Relaxed structures from a DFT study of As on Ga's site near the interface of HfO2 on GaAs(110)

They can include metastable forms and reference structures, such as a clean host or a free molecule. Learned potentials proposed many of the starting structures, and made any amorphous part.

A periodic cell (As49Ga47H4Hf39O78, charge -2), relaxed in r2SCAN:
217
Lattice="11.3358 0 0 0 12.0234 0 -0.0142 0.5917 27.5038" pbc="T T T"
Ga 8.25 2.284 0.133
As 1.223 0.11 0.293
As 6.931 4.384 0.271
Ga 2.788 2.064 0.419
As 1.272 4.068 0.409
Ga 8.694 10.406 0.502
Ga 8.51 6.196 0.647
As 7.341 8.349 0.649
Ga 2.649 10.167 0.576
As 1.275 8.09 0.698
Ga 2.617 6.036 0.804
Ga 5.833 0.226 2.159
As 9.818 2.192 2.217
As 4.333 10.277 2.328
Ga 0.014 0.232 2.418
As 4.242 2.128 2.389
Ga 5.632 4.152 2.369
Ga 11.293 4.115 2.479
As 4.324 6.191 2.485
Ga 5.679 8.243 2.494
As 9.939 6.175 2.591
As 9.924 10.284 2.583
Ga 11.242 8.253 2.723
As 7.037 0.192 4.317
Ga 8.493 2.158 4.328
As 1.404 0.239 4.45
Ga 2.876 2.19 4.448
As 7.029 4.129 4.379
As 1.438 4.19 4.426
As 1.606 8.287 4.419
Ga 2.905 10.332 4.364
Ga 2.841 6.218 4.501
Ga 8.381 6.153 4.496
As 7.085 8.239 4.479
Ga 8.496 10.286 4.608
As 9.931 2.123 6.335
Ga 5.679 0.195 6.368
Ga 5.676 4.173 6.448
Ga 11.299 4.16 6.402
As 10.035 9.972 6.442
As 4.256 10.223 6.421
Ga 11.225 12.077 6.441
As 4.247 2.179 6.476
As 9.736 6.007 6.471
As 4.277 6.185 6.489
Ga 5.668 8.202 6.471
As 0.532 7.476 6.553
Ga 8.505 2.165 8.336
As 1.439 4.201 8.373
Ga 8.584 10.195 8.367
As 7.11 12.172 8.363
Ga 2.802 2.167 8.475
As 7.052 4.137 8.489
Ga 2.897 6.173 8.527
Ga 8.424 6.162 8.481
As 7.083 8.223 8.477
Ga 2.857 10.268 8.454
As 1.372 12.202 8.457
As 1.614 8.197 8.697
As 9.975 2.195 10.332
Ga 5.684 12.192 10.345
Ga 0.059 4.196 10.362
As 9.924 6.175 10.441
As 4.211 2.131 10.501
Ga 5.632 4.117 10.491
Ga 0.044 8.156 10.544
Ga 5.639 8.222 10.455
As 4.22 10.228 10.486
As 9.975 10.157 10.471
Ga 0.018 12.19 10.524
As 4.306 6.157 10.567
As 7.291 12.185 12.216
Ga 8.528 2.262 12.27
As 1.514 4.167 12.344
Ga 8.392 6.209 12.354
As 7.061 4.169 12.466
As 7.027 8.225 12.46
Ga 8.579 10.114 12.474
Ga 2.741 10.196 12.489
Ga 2.891 2.117 12.588
As 1.452 8.102 12.592
As 1.356 12.213 12.642
Ga 2.984 6.134 12.662
Ga 5.675 12.1 13.927
As 10.038 2.324 14.244
Ga 11.322 4.493 14.162
As 9.666 6.237 14.424
Ga 11.185 8.191 14.432
As 4.157 10.227 14.418
Ga 5.703 4.152 14.525
Ga 5.661 8.245 14.517
As 4.34 2.058 14.576
Ga 11.134 12.199 14.627
As 9.783 10.182 14.697
As 4.313 6.175 14.787
H 8.957 2.372 15.304
O 1.161 5.046 15.444
O 6.496 11.69 15.597
H 6.598 8.486 15.746
O 7.034 4.122 15.968
O 0.413 8.015 16.343
O 0.094 0.702 16.527
Hf 4.377 11.939 16.607
Hf 8.338 5.611 16.734
Hf 1.571 6.259 16.829
O 8.666 7.909 17.222
O 9.08 3.824 17.316
Hf 10.248 9.079 17.325
O 6.543 6.306 17.434
Hf 7.238 11.614 17.381
O 3.094 1.194 17.482
O 5.866 1.2 17.473
O 2.742 10.757 17.48
Hf 10.404 2.33 17.623
Hf 6.935 2.871 17.624
O 3.241 7.501 17.635
O 8.541 1.314 17.697
O 2.894 4.927 17.724
O 5.385 10.518 17.773
O 8.986 10.668 17.826
O 5.1 3.788 17.85
Hf 4.644 5.955 17.995
O 0.247 5.54 18.061
Hf 1.308 12.192 18.064
O 1.091 2.479 18.201
Hf 3.222 3.03 18.384
Hf 3.718 9.306 18.476
O 8.726 5.959 18.747
O 0.082 10.43 18.676
Hf 7.431 7.58 18.927
O 10.822 0.95 19.134
O 10.635 7.95 19.059
O 5.288 7.772 19.227
O 7.252 11.805 19.494
Hf 10.554 5.946 19.647
Hf 9.329 11.716 19.601
O 7.165 3.234 19.66
O 10.43 3.482 19.682
O 2.162 9.08 19.862
O 7.699 9.285 19.889
O 1.94 0.682 19.991
O 4.358 2.149 20.042
O 4.931 5.239 19.977
O 2.269 3.752 20.057
O 4.214 10.375 20.218
Hf 0.726 2.423 20.432
Hf 0.171 9.166 20.372
Hf 6.288 10.489 20.653
O 7.259 6.831 20.828
Hf 8.788 3.409 20.93
O 8.933 1.266 20.97
Hf 5.54 3.463 20.972
O 0.68 6.398 21.042
O 10.137 10.616 21.084
Hf 3.498 0.602 21.245
O 9.416 5.3 21.237
Hf 5.268 6.8 21.263
O 3.296 7.074 21.443
Hf 2.271 5.175 21.559
O 5.427 12.107 21.623
O 10.051 8.049 21.684
Hf 3.132 9.171 21.743
O 5.298 8.832 21.877
O 0.168 1.29 22.08
O 0.889 3.71 22.106
O 7.228 4.346 22.122
O 4.117 4.295 22.246
O 1.147 8.927 22.231
O 7.542 10.867 22.341
O 2.898 1.884 22.578
Hf 8.184 6.274 22.588
O 3.054 11.068 22.566
O 5.931 2.321 22.704
Hf 9.202 9.582 22.743
O 9.335 2.996 22.847
Hf 9.672 0.896 22.86
Hf 0.208 7.258 23.071
O 5.879 6.51 23.181
O 7.744 8.278 23.341
O 1.791 5.898 23.38
Hf 6.261 12.281 23.415
O 9.999 6.063 23.624
Hf 0.939 2.435 23.745
O 10.031 11.15 23.797
Hf 5.796 8.65 23.92
O 3.537 8.819 23.937
O 7.919 1.145 24.041
Hf 4.233 3.052 23.965
Hf 7.624 3.193 24.022
O 10.265 8.612 24.179
O 5.54 10.606 24.3
O 4.588 0.964 24.489
O 7.821 5.34 24.488
O 10.711 1.457 24.607
Hf 3.403 11.395 24.56
O 1.722 12.469 24.659
O 2.427 3.231 24.82
O 4.022 5.044 24.802
O 0.187 4.23 24.876
O 5.935 3.531 25.012
Hf 5.836 5.682 25.222
O 0.885 7.286 25.155
Hf 2.041 5.264 25.295
O 0.968 9.899 25.302
Hf 9.832 5.104 25.395
Hf 11.307 11.684 25.407
O 5.689 7.622 25.568
Hf 2.545 8.55 25.678
O 8.841 3.381 25.762
Hf 10.732 8.595 26.097
O 3.422 10.327 26.303
O 3.112 6.778 26.414
O 9.743 6.814 26.566
O 10.016 10.449 26.593
H 3.838 2.646 26.77
H 6.441 8.922 26.946
As 7.051 0.742 27.473

A periodic cell (As49Ga47H4Hf39O78, charge -2), relaxed in r2SCAN:
217
Lattice="11.3358 0 0 0 12.0234 0 -0.0142 0.5917 27.5038" pbc="T T T"
Ga 8.249 2.283 0.134
As 1.214 0.103 0.291
As 6.918 4.381 0.267
Ga 2.776 2.064 0.422
As 1.252 4.059 0.399
Ga 8.695 10.396 0.492
Ga 8.498 6.185 0.644
As 7.337 8.341 0.642
Ga 2.653 10.165 0.575
As 1.274 8.088 0.694
Ga 2.596 6.025 0.796
Ga 5.821 0.246 2.149
As 9.815 2.192 2.223
As 4.337 10.286 2.322
Ga 0.008 0.236 2.417
As 4.233 2.148 2.393
Ga 5.651 4.159 2.388
Ga 11.294 4.118 2.482
As 4.315 6.194 2.47
Ga 5.672 8.246 2.485
As 9.91 6.145 2.593
As 9.941 10.259 2.568
Ga 11.226 8.193 2.706
As 7.017 0.216 4.306
Ga 8.499 2.172 4.34
As 1.42 0.205 4.429
As 7.048 4.148 4.401
As 1.427 4.171 4.442
As 1.584 8.219 4.41
Ga 2.897 10.257 4.362
Ga 2.873 2.173 4.45
Ga 2.872 6.157 4.477
As 7.067 8.166 4.471
Ga 8.377 10.238 4.46
Ga 8.477 6.123 4.616
As 9.954 2.238 6.342
Ga 5.672 0.174 6.373
Ga 11.313 0.177 6.446
Ga 5.675 4.16 6.448
Ga 11.236 4.33 6.402
As 10.017 6.446 6.446
As 4.241 10.208 6.425
As 9.731 10.375 6.44
As 4.246 2.167 6.477
As 4.276 6.178 6.497
Ga 5.664 8.214 6.475
As 0.52 8.922 6.566
Ga 8.513 2.188 8.335
As 7.089 0.183 8.383
As 1.423 4.186 8.358
Ga 8.544 6.172 8.352
Ga 2.8 2.159 8.473
As 7.092 4.179 8.456
As 7.076 8.176 8.482
Ga 2.833 10.195 8.452
Ga 8.48 10.185 8.497
As 1.394 12.177 8.484
Ga 2.911 6.114 8.554
As 1.615 8.122 8.737
As 9.977 2.201 10.335
Ga 0.059 4.207 10.36
As 9.907 6.165 10.431
Ga 5.674 12.223 10.366
As 4.215 2.172 10.491
Ga 5.671 4.143 10.466
Ga 5.636 8.237 10.46
As 9.999 10.143 10.489
As 4.23 10.251 10.484
Ga 0.02 12.202 10.532
As 4.311 6.166 10.572
Ga 0.054 8.11 10.571
As 7.302 12.192 12.219
Ga 8.538 2.267 12.277
As 1.51 4.17 12.345
Ga 8.393 6.206 12.351
As 7.063 4.17 12.469
As 7.03 8.223 12.462
Ga 8.581 10.113 12.479
Ga 2.758 10.201 12.484
Ga 2.897 2.128 12.582
As 1.461 8.111 12.611
As 1.367 12.218 12.643
Ga 2.976 6.134 12.666
Ga 5.684 12.098 13.928
Ga 11.323 4.501 14.167
As 10.047 2.328 14.252
As 9.668 6.244 14.424
Ga 11.192 8.196 14.442
As 4.162 10.23 14.423
Ga 5.704 4.152 14.524
Ga 5.665 8.248 14.518
As 4.345 2.058 14.572
Ga 11.146 12.199 14.628
As 9.785 10.186 14.697
As 4.317 6.177 14.783
H 8.96 2.367 15.307
O 1.17 5.056 15.442
O 6.5 11.691 15.601
H 6.599 8.486 15.75
O 7.035 4.123 15.967
O 0.415 8.019 16.354
O 0.093 0.699 16.532
Hf 4.379 11.939 16.608
Hf 8.338 5.611 16.733
Hf 1.572 6.262 16.833
O 8.666 7.909 17.223
O 9.079 3.823 17.318
Hf 10.245 9.079 17.328
O 6.543 6.306 17.433
Hf 7.239 11.616 17.386
O 3.094 1.195 17.48
O 5.867 1.202 17.475
O 2.742 10.758 17.481
Hf 10.405 2.33 17.623
Hf 6.937 2.872 17.624
O 3.243 7.501 17.634
O 8.543 1.314 17.7
O 2.895 4.928 17.725
O 5.102 3.788 17.849
O 5.386 10.519 17.777
O 8.986 10.669 17.828
Hf 4.645 5.955 17.995
O 0.245 5.538 18.059
Hf 1.309 12.193 18.065
O 1.092 2.479 18.2
Hf 3.224 3.029 18.384
Hf 3.718 9.306 18.475
O 8.725 5.958 18.746
O 0.079 10.431 18.68
Hf 7.431 7.578 18.927
O 10.823 0.951 19.136
O 10.634 7.949 19.06
O 5.289 7.77 19.227
O 7.255 11.804 19.497
Hf 10.553 5.944 19.646
Hf 9.333 11.715 19.602
O 7.166 3.233 19.66
O 10.43 3.481 19.682
O 2.161 9.079 19.86
O 7.7 9.283 19.889
O 1.941 0.682 19.991
O 4.359 2.147 20.041
O 4.932 5.237 19.976
O 2.271 3.75 20.056
O 4.213 10.373 20.218
Hf 0.727 2.422 20.432
Hf 0.17 9.164 20.372
Hf 6.288 10.487 20.651
O 7.259 6.828 20.828
Hf 8.789 3.406 20.93
O 8.934 1.264 20.97
Hf 5.54 3.461 20.971
O 0.68 6.395 21.041
O 10.137 10.615 21.087
Hf 3.499 0.6 21.244
O 9.416 5.297 21.236
Hf 5.269 6.798 21.262
O 3.295 7.072 21.441
Hf 2.272 5.173 21.557
O 5.427 12.105 21.623
O 10.051 8.046 21.683
Hf 3.132 9.169 21.741
O 5.298 8.829 21.876
O 0.168 1.288 22.079
O 0.891 3.708 22.105
O 7.228 4.342 22.122
O 4.117 4.293 22.244
O 1.147 8.924 22.23
O 7.54 10.862 22.341
O 2.898 1.881 22.577
Hf 8.183 6.27 22.587
O 3.053 11.065 22.564
O 5.931 2.318 22.703
Hf 9.2 9.579 22.743
O 9.335 2.994 22.848
Hf 9.673 0.893 22.86
Hf 0.207 7.254 23.069
O 5.879 6.507 23.18
O 7.744 8.274 23.342
O 1.792 5.896 23.378
Hf 6.261 12.278 23.414
O 9.998 6.06 23.622
Hf 0.94 2.432 23.744
O 10.027 11.147 23.797
Hf 5.796 8.647 23.919
O 3.537 8.816 23.934
O 7.919 1.142 24.041
Hf 4.233 3.049 23.963
Hf 7.624 3.191 24.022
O 10.266 8.608 24.176
O 5.539 10.603 24.3
O 4.588 0.96 24.489
O 7.821 5.336 24.486
O 10.712 1.452 24.606
Hf 3.403 11.391 24.558
O 1.723 12.465 24.659
O 2.428 3.225 24.82
O 4.021 5.041 24.798
O 0.188 4.224 24.87
O 5.934 3.527 25.012
Hf 5.835 5.679 25.221
O 0.884 7.281 25.154
Hf 2.041 5.259 25.291
O 0.968 9.893 25.297
Hf 9.834 5.1 25.393
Hf 11.309 11.678 25.404
O 5.684 7.619 25.567
Hf 2.545 8.545 25.674
O 8.84 3.38 25.765
Hf 10.731 8.586 26.095
O 3.419 10.322 26.301
O 3.109 6.773 26.414
O 9.738 6.809 26.562
O 10.014 10.441 26.59
H 3.829 2.638 26.776
H 6.439 8.919 26.939
As 7.054 0.741 27.472

A periodic cell (As49Ga47H4Hf39O78, charge -1, net moment 1 μB), relaxed in r2SCAN:
217
Lattice="11.3358 0 0 0 12.0234 0 -0.0142 0.5917 27.5038" pbc="T T T"
Ga 8.239 2.279 0.121
As 1.234 0.11 0.296
As 6.921 4.377 0.273
Ga 2.811 2.055 0.427
As 1.298 4.055 0.421
Ga 8.696 10.396 0.494
Ga 8.506 6.184 0.638
As 7.342 8.341 0.645
Ga 2.652 10.164 0.574
As 1.282 8.087 0.707
Ga 2.621 6.034 0.799
Ga 5.853 0.21 2.181
As 9.817 2.189 2.207
As 4.331 10.27 2.339
Ga 0.018 0.233 2.41
As 4.266 2.118 2.403
Ga 5.647 4.15 2.38
Ga 11.301 4.104 2.471
As 4.344 6.196 2.467
Ga 5.695 8.251 2.497
As 9.942 6.162 2.58
As 9.93 10.282 2.578
Ga 11.229 8.242 2.701
As 7.065 0.176 4.339
Ga 8.5 2.157 4.318
As 1.405 0.244 4.446
Ga 2.887 2.187 4.448
As 7.039 4.131 4.394
As 1.448 4.188 4.419
As 1.586 8.28 4.417
Ga 2.905 10.337 4.373
Ga 2.878 6.209 4.456
Ga 8.389 6.158 4.478
As 7.093 8.237 4.487
Ga 8.529 10.26 4.609
As 9.924 2.126 6.337
Ga 5.686 0.197 6.371
Ga 11.312 4.143 6.402
Ga 5.669 4.178 6.447
As 4.26 10.226 6.422
Ga 11.248 12.091 6.445
As 4.253 2.18 6.476
As 9.751 6.031 6.472
As 4.269 6.192 6.487
As 0.6 7.355 6.529
Ga 5.669 8.204 6.474
As 10.066 9.974 6.462
Ga 8.506 2.172 8.344
As 1.447 4.206 8.381
Ga 8.596 10.196 8.381
Ga 2.857 10.282 8.447
As 7.117 12.175 8.362
As 1.375 0.194 8.463
Ga 2.814 2.173 8.473
As 7.057 4.151 8.477
Ga 2.908 6.183 8.549
Ga 8.428 6.179 8.495
As 7.086 8.233 8.476
As 1.571 8.214 8.662
As 9.973 2.199 10.333
Ga 5.69 12.194 10.343
Ga 0.059 4.196 10.365
As 9.923 6.174 10.448
As 4.218 2.136 10.494
Ga 5.631 4.132 10.478
Ga 5.65 8.238 10.458
As 4.213 10.23 10.479
As 9.973 10.168 10.482
Ga 0.02 12.198 10.532
As 4.308 6.179 10.569
Ga 0.027 8.16 10.553
As 7.285 12.191 12.219
Ga 8.518 2.272 12.265
As 1.518 4.171 12.339
Ga 8.388 6.215 12.361
As 7.051 4.18 12.459
As 7.028 8.234 12.465
Ga 8.576 10.124 12.484
Ga 2.74 10.208 12.492
Ga 2.898 2.123 12.588
As 1.454 8.112 12.583
As 1.358 12.224 12.642
Ga 2.977 6.14 12.664
Ga 5.672 12.105 13.933
As 10.03 2.33 14.227
Ga 11.324 4.496 14.158
As 9.671 6.241 14.419
Ga 11.184 8.195 14.428
As 4.155 10.23 14.416
Ga 5.699 4.158 14.528
Ga 5.656 8.25 14.518
As 4.338 2.065 14.575
Ga 11.131 12.212 14.629
As 9.789 10.186 14.688
As 4.308 6.182 14.776
H 8.963 2.379 15.301
O 1.163 5.051 15.437
O 6.493 11.69 15.597
H 6.596 8.485 15.744
O 7.03 4.128 15.963
O 0.41 8.02 16.332
O 0.087 0.714 16.523
Hf 4.373 11.94 16.613
Hf 8.334 5.618 16.736
Hf 1.567 6.26 16.829
O 8.664 7.905 17.219
O 9.075 3.827 17.312
Hf 10.244 9.077 17.328
O 6.537 6.308 17.432
Hf 7.235 11.619 17.383
O 3.089 1.197 17.479
O 5.861 1.204 17.471
O 2.737 10.76 17.48
Hf 10.398 2.335 17.635
Hf 6.93 2.874 17.622
O 3.238 7.501 17.634
O 8.537 1.318 17.695
O 2.891 4.928 17.721
O 5.097 3.791 17.85
O 5.38 10.521 17.775
O 8.983 10.668 17.82
Hf 4.64 5.955 18.003
O 0.237 5.54 18.053
Hf 1.302 12.196 18.063
O 1.086 2.478 18.203
Hf 3.217 3.031 18.385
Hf 3.711 9.306 18.477
O 8.72 5.96 18.747
O 0.075 10.431 18.677
Hf 7.426 7.581 18.928
O 10.816 0.949 19.135
O 10.633 7.95 19.057
O 5.283 7.772 19.229
O 7.251 11.805 19.493
Hf 10.55 5.944 19.645
Hf 9.327 11.711 19.602
O 7.161 3.234 19.659
O 10.425 3.478 19.68
O 2.158 9.08 19.862
O 7.698 9.287 19.886
O 1.935 0.682 19.99
O 4.352 2.149 20.042
O 4.925 5.239 19.978
O 2.262 3.754 20.057
O 4.208 10.376 20.218
Hf 0.723 2.421 20.436
Hf 0.167 9.165 20.373
Hf 6.283 10.489 20.651
O 7.254 6.831 20.828
Hf 8.783 3.405 20.931
O 8.931 1.263 20.972
Hf 5.535 3.462 20.971
O 0.676 6.396 21.042
O 10.134 10.615 21.087
Hf 3.495 0.599 21.244
O 9.413 5.297 21.234
Hf 5.264 6.801 21.264
O 3.291 7.074 21.446
Hf 2.268 5.173 21.559
O 5.426 12.109 21.62
O 10.048 8.047 21.684
Hf 3.129 9.17 21.742
O 5.295 8.832 21.877
O 0.166 1.288 22.084
O 0.888 3.707 22.111
O 7.224 4.344 22.121
O 4.113 4.292 22.246
O 1.143 8.927 22.233
O 7.538 10.863 22.341
O 2.896 1.879 22.581
Hf 8.182 6.271 22.584
O 3.055 11.066 22.569
O 5.931 2.321 22.707
Hf 9.198 9.581 22.743
Hf 9.669 0.896 22.863
O 9.33 2.995 22.851
Hf 0.205 7.255 23.069
O 5.875 6.508 23.183
O 7.743 8.274 23.341
O 1.786 5.897 23.381
Hf 6.26 12.279 23.412
O 9.996 6.06 23.621
Hf 0.939 2.43 23.747
O 10.03 11.148 23.8
Hf 5.799 8.651 23.918
O 3.535 8.817 23.937
O 7.916 1.143 24.046
Hf 4.229 3.05 23.965
Hf 7.613 3.19 24.017
O 10.259 8.607 24.182
O 5.537 10.606 24.302
O 4.589 0.963 24.492
O 7.817 5.335 24.485
O 10.71 1.455 24.612
Hf 3.406 11.395 24.561
O 1.72 12.461 24.664
O 2.425 3.226 24.828
O 4.015 5.045 24.797
O 0.184 4.229 24.886
O 5.929 3.533 25.015
Hf 5.828 5.684 25.211
O 0.883 7.284 25.161
Hf 2.037 5.261 25.294
O 0.964 9.891 25.314
Hf 9.824 5.1 25.388
Hf 11.305 11.681 25.405
O 5.686 7.623 25.568
Hf 2.548 8.547 25.67
O 8.832 3.377 25.772
Hf 10.732 8.589 26.093
O 3.419 10.323 26.306
O 3.111 6.777 26.417
O 9.742 6.803 26.568
O 10.015 10.443 26.6
H 3.857 2.636 26.778
H 6.433 8.906 26.95
As 7.048 0.73 27.484

A periodic cell (As49Ga47H4Hf39O78), relaxed in r2SCAN:
217
Lattice="11.3358 0 0 0 12.0234 0 -0.0142 0.5917 27.5038" pbc="T T T"
Ga 8.219 2.27 0.105
As 1.248 0.118 0.299
As 6.908 4.37 0.275
Ga 2.833 2.058 0.434
As 1.318 4.048 0.431
Ga 8.689 10.391 0.486
Ga 8.493 6.174 0.621
As 7.336 8.335 0.644
Ga 2.65 10.163 0.576
As 1.284 8.088 0.738
Ga 2.623 6.034 0.799
Ga 5.846 0.195 2.199
As 9.813 2.177 2.196
Ga 0.024 0.229 2.403
As 4.294 2.123 2.416
Ga 5.676 4.163 2.4
As 4.302 10.25 2.372
Ga 11.309 4.08 2.46
As 4.362 6.204 2.456
Ga 5.709 8.259 2.505
As 9.945 6.14 2.552
As 9.921 10.287 2.577
Ga 11.184 8.232 2.684
As 7.07 0.183 4.345
Ga 8.505 2.162 4.304
Ga 2.908 2.165 4.445
As 1.461 4.159 4.407
As 7.082 4.163 4.421
Ga 2.908 6.173 4.427
Ga 2.88 10.319 4.418
As 1.4 0.238 4.45
Ga 8.435 6.203 4.459
As 1.512 8.225 4.466
As 7.11 8.256 4.494
Ga 8.545 10.281 4.619
As 9.906 2.125 6.336
Ga 5.694 0.204 6.371
Ga 0.007 4.09 6.402
Ga 5.683 4.179 6.446
As 4.276 10.221 6.424
Ga 11.252 12.103 6.449
As 4.264 2.183 6.475
As 9.867 6.098 6.469
As 4.279 6.189 6.484
As 0.789 7.091 6.516
Ga 5.684 8.198 6.475
As 10.079 9.988 6.467
Ga 8.507 2.181 8.353
As 1.462 4.186 8.393
As 7.097 4.19 8.45
Ga 8.605 10.224 8.376
Ga 2.843 10.281 8.414
As 7.113 12.187 8.362
As 1.375 0.199 8.463
Ga 2.838 2.16 8.476
Ga 8.474 6.23 8.508
As 7.1 8.255 8.473
Ga 2.936 6.162 8.566
As 1.514 8.19 8.583
As 9.974 2.196 10.333
Ga 5.677 12.185 10.334
Ga 0.067 4.184 10.373
As 4.241 2.149 10.487
Ga 5.655 4.154 10.458
As 9.928 6.162 10.466
Ga -0.003 8.158 10.548
Ga 5.662 8.249 10.457
As 4.186 10.213 10.459
As 9.969 10.178 10.479
Ga 0.028 12.199 10.539
As 4.319 6.194 10.575
As 7.271 12.185 12.21
Ga 8.506 2.269 12.258
As 1.523 4.173 12.339
Ga 8.379 6.218 12.372
As 7.045 4.183 12.454
As 7.028 8.241 12.465
Ga 8.576 10.131 12.49
Ga 2.735 10.215 12.494
Ga 2.91 2.133 12.586
As 1.453 8.117 12.557
As 1.365 12.236 12.64
Ga 2.973 6.144 12.667
Ga 5.668 12.108 13.936
As 10.021 2.333 14.212
Ga 11.322 4.495 14.155
As 9.672 6.242 14.415
Ga 11.177 8.198 14.416
As 4.151 10.232 14.412
Ga 5.692 4.163 14.53
Ga 5.649 8.255 14.518
As 4.337 2.07 14.574
Ga 11.13 12.224 14.632
As 9.794 10.194 14.678
As 4.302 6.189 14.768
H 8.963 2.39 15.294
O 1.162 5.059 15.429
O 6.487 11.689 15.595
H 6.597 8.486 15.737
O 7.023 4.135 15.958
O 0.405 8.025 16.315
O 0.083 0.725 16.519
Hf 4.368 11.941 16.618
Hf 8.329 5.626 16.738
Hf 1.562 6.263 16.828
O 8.662 7.904 17.215
O 9.067 3.832 17.31
Hf 10.242 9.076 17.33
O 6.529 6.312 17.433
Hf 7.234 11.625 17.382
O 3.084 1.201 17.477
O 5.855 1.208 17.468
O 2.732 10.763 17.48
Hf 10.391 2.342 17.643
Hf 6.925 2.879 17.621
O 3.233 7.503 17.633
O 8.531 1.323 17.689
O 2.886 4.931 17.717
O 5.374 10.524 17.776
O 8.98 10.669 17.813
O 5.091 3.795 17.851
O 0.227 5.543 18.045
Hf 4.635 5.957 18.01
Hf 1.297 12.201 18.063
O 1.082 2.48 18.205
Hf 3.21 3.034 18.386
Hf 3.705 9.309 18.478
O 8.714 5.964 18.748
O 0.067 10.433 18.679
Hf 7.421 7.585 18.93
O 10.81 0.95 19.135
O 10.631 7.95 19.055
O 5.278 7.776 19.233
O 7.25 11.807 19.49
Hf 10.547 5.943 19.644
Hf 9.325 11.707 19.602
O 7.156 3.235 19.658
O 10.42 3.478 19.677
O 2.152 9.081 19.865
O 7.697 9.291 19.885
O 1.93 0.684 19.991
O 4.344 2.152 20.043
O 4.916 5.242 19.981
O 2.254 3.759 20.057
O 4.202 10.38 20.22
Hf 0.719 2.422 20.439
Hf 0.163 9.166 20.375
Hf 6.278 10.492 20.647
O 7.25 6.834 20.829
Hf 8.778 3.404 20.93
O 8.93 1.262 20.974
Hf 5.529 3.463 20.969
O 0.67 6.398 21.043
O 10.131 10.615 21.09
Hf 3.491 0.598 21.245
O 9.409 5.295 21.232
Hf 5.259 6.806 21.264
O 3.286 7.076 21.451
Hf 2.264 5.175 21.561
O 5.424 12.113 21.618
O 10.043 8.048 21.687
Hf 3.123 9.173 21.743
O 5.29 8.836 21.88
O 0.163 1.289 22.088
O 0.886 3.708 22.116
O 7.218 4.345 22.12
O 4.107 4.29 22.247
O 1.138 8.93 22.238
O 7.533 10.861 22.343
O 2.891 1.877 22.586
Hf 8.179 6.27 22.581
O 3.056 11.068 22.575
O 5.929 2.322 22.71
Hf 9.194 9.584 22.744
Hf 9.665 0.898 22.864
O 9.323 2.996 22.854
Hf 0.2 7.257 23.069
O 5.87 6.51 23.184
O 7.741 8.273 23.343
O 1.778 5.9 23.384
Hf 6.257 12.278 23.41
O 9.993 6.059 23.621
Hf 0.939 2.428 23.749
O 10.031 11.148 23.803
Hf 5.801 8.655 23.917
O 3.531 8.82 23.942
O 7.911 1.142 24.05
Hf 4.222 3.05 23.964
Hf 7.599 3.188 24.009
O 10.251 8.607 24.188
O 5.535 10.608 24.308
O 4.588 0.965 24.495
O 7.812 5.332 24.484
O 10.708 1.456 24.617
Hf 3.41 11.395 24.564
O 1.716 12.452 24.67
O 2.422 3.223 24.838
O 4.005 5.051 24.794
O 0.18 4.23 24.896
O 5.92 3.537 25.016
Hf 5.819 5.688 25.2
O 0.88 7.285 25.173
Hf 2.03 5.261 25.293
O 0.958 9.883 25.336
Hf 9.814 5.096 25.382
Hf 11.3 11.682 25.404
O 5.683 7.626 25.568
Hf 2.551 8.547 25.667
O 8.819 3.374 25.779
Hf 10.729 8.586 26.092
O 3.416 10.32 26.317
O 3.107 6.78 26.426
O 9.736 6.795 26.568
O 10.01 10.442 26.607
H 3.879 2.636 26.787
H 6.415 8.896 26.958
As 7.028 0.715 27.492
